DFT results

Calculations on GaI2⁻ formation by electron attachment to gas-phase GaI3 with loss of a neutral iodine atom with r²SCAN-D4//ωB97X-D3(BJ) (remark: not checked against measurements) yield a minimum energy thermochemically required for the reaction at 0 K of -0.29 eV.
Calculations on D022 TaNi3 with DFT-PBEsol (remark: not checked against measurements) yield a resistivity–mean free path product for transport along a, constant-λ approximation of 12.3 ×10⁻¹⁶ Ω m², a ρλ along the c axis at constant λ of 15.8 ×10⁻¹⁶ Ω m² and a product of bulk resistivity and electron mean free path, averaged over current directions, with constant mean free path of 13.3 ×10⁻¹⁶ Ω m².